{"compound": "PtCd2", "space_group": "Fm-3m, no. 225", "method": "PBEsol", "volume [Å3/atom]": 21.3}
{"compound": "Rb2ZrClI2Br3", "space_group": "Fmm2, no. 42", "method": "PBEsol", "orientationally averaged electronic relative permittivity ε_r,∞": 3.858, "static refractive index n(0) averaged over directions": 1.964}